VZrHf2O8 (space group #65), (001) in-plane biaxial strain of -1.2% | HSE06 | total magnetic moment per atom: 0.08 Bohr magnetons per atom
SiIn (space group #216) | PBEsol | atomic volume: 27.1 Å^3/atom
SnSi4C5 (space group P3m1) | GFN1-xTB (tight binding) | me*: 0.59 m_e
Al2B4N3P3 (space group Cm) | PBE+D4 (remark: doubtful: it includes the strain energy of another functional's geometry) | ΔEf: -0.55 eV atom⁻¹
PbGa2 (space group #164), in the Al2Pb lattice | LAK | density of electronic states g(E) within roughly 0.2 eV on either side of the Fermi level: 0.458 states/eV per atom | mean Fermi speed: 12.72 10⁵ m/s
CdCl2-type NiCl2 (space group R-3m) | rev-vdW-DF2 | ΔEf: -0.76 eV atom⁻¹ [expt.: formation enthalpy -305.3 kJ/mol (298 K)]
Zr7HfN8 (space group #12), (001) in-plane biaxial strain of -0.75% | PBEsol | atomic volume: 11.7 Å^3/atom
hafnium diselenide (HfSe2), sheet | PW91 | electron affinity: 4.99 eV
Si6GeSn5 (space group #156) | GFN1-xTB (tight binding) | lowest q = 0 optical phonon frequency ν_opt (minus sign if imaginary): 20.57 cm^-1
Pd2Ni6Ge7Si (space group Pm), -0.5% biaxial strain in the (001) plane | AM05 | density of electronic states g(E) within roughly 0.4 eV on either side of the Fermi level: 0.317 states/eV per atom
Zr3Sr2BaO9 (space group #164) | rigid-ion Morse (force field) | lowest q = 0 optical phonon frequency ν_opt (minus sign if imaginary): 31.03 cm^-1
TiHf4CN4 (space group #160), (0001) in-plane biaxial strain of -3% | PBEsol | calculated band gap: 0.00 eV
SiGe (space group #44) | GFN1-xTB (tight binding) | calculated band gap: 0.27 eV [expt.: Si0.5Ge0.5 (alloy, amorphous): optical gap 1.45 eV (film, hydrogenated a-Si,Ge:H, about 50 at.% Ge, glow discharge, Tauc plot)]
alpha-tin monoxide, (001) in-plane biaxial strain of +2.4% | rev-vdW-DF2 | E(ε) − E(0): 9.548 meV atom⁻¹ | average in-plane normal stress (+ tensile, − compressive): 3.604 GPa
HfZrSe4 (space group P4/mmm) | LDA (remark: doubtful) | density of electronic states g(E) within roughly 0.2 eV on either side of the Fermi level: 0.398 states/eV per atom
dhcp palladium, (0001) in-plane biaxial strain of +3% | PBE | εzz (z normal to the (0001) plane): -2.881 %
TiLi4H4 (space group #87) | PBEsol | total magnetic moment per atom: 0.28 Bohr magnetons per atom
CoFeMn2V2Ti2 (space group #99), [001] axis strained uniaxially by +2% | SevenNet-0 (machine-learned potential) | atomic volume: 12.4 Å^3/atom
Mo2SeTe3 (space group #156) | GW (G0W0 from PBE) (remark: doubtful) | calculated band gap: 0.83 eV
β-LiAl (space group Fd-3m), +1.5% biaxial strain in the (001) plane, other dimensions held | revPBE (remark: without LO-TO splitting) | ω_max(Γ): 369 cm^-1
Zn2SnO3 (space group #8) | r2SCAN+rVV10 (remark: doubtful: it includes the strain energy of another functional's geometry) | ΔEf: -1.47 eV atom⁻¹
Al2CoRu (space group #123), (001) in-plane biaxial strain of -1.6% | PBEsol | lowest q = 0 optical phonon frequency ν_opt (minus sign if imaginary): 188.9 cm^-1
Sn3SiGe4 (space group P-43m) | LDA | Hill shear modulus: 37.37 GPa | modulus of elasticity (Hill average): 92.83 GPa | elastic stiffness c11: 95.70 GPa | elastic stiffness c12: 42.14 GPa | elastic stiffness c44: 46.71 GPa
GaSrGeH (space group #156), (10-10) in-plane biaxial strain of +2% | PBEsol | atomic volume: 19.8 Å^3/atom
WSbO4 (space group #88) | LAK | density of electronic states g(E) within roughly 0.4 eV on either side of the Fermi level: 0.415 states/eV per atom
SnGeSi2O8 (space group C2), +2% uniaxial strain along [100] | SevenNet-l3i5 (machine-learned potential) | atomic volume: 16.5 Å^3/atom
GaInY6N8 (space group #12) | SevenNet-l3i5 (machine-learned potential) | lowest q = 0 optical phonon frequency ν_opt (minus sign if imaginary): 44.03 cm^-1
Pt4SnSe10, sheet, under an in-plane biaxial strain of +1% | PET-OMAD-S (machine-learned potential) | E(ε) − E(0): 1.818 meV atom⁻¹ | mean in-plane 2D stress (positive = tensile): 0.724 N/m
STO (SrTiO3) (space group #194), +2% [1-100] uniaxial strain, lateral dimensions fixed | r2SCAN | directional harmonic mean hole mass ⟨1/mh*⟩⁻¹: 1.599 m_e | E(ε) − E(0): 3.937 meV atom⁻¹ | stress along the uniaxial loading direction (positive for tension): 5.069 GPa
Cd4SrBaSi4 (space group #8), (001) in-plane biaxial strain of +3% | PBE+D3 | calculated band gap: 0.00 eV
selenium (Se) (space group #221), (001) in-plane biaxial strain of +1.2% | r2SCAN+D3(BJ) (remark: doubtful) | E(ε) − E(0): 3.385 meV atom⁻¹
Si2GeO6 (space group #21), (010) in-plane biaxial strain of +1% | r2SCAN (remark: doubtful) | directional harmonic mean hole mass ⟨1/mh*⟩⁻¹: 2.825 m_e